DFT results

| formula | space group | system | method | result |
|---|---|---|---|---|
| AgSn2P3 | Cmc21 | - | HSE06+D3 | average volume per atom 23.6 A^3/atom |
| ordered LiAs0.5P0.5 | P21/c | gap: HSE06, wavelength: 1550, height: 310 | MPB, on r²SCAN with the gap of HSE06 | min. pitch of two adjacent waveguides operating at 1550 nm 1090 nm |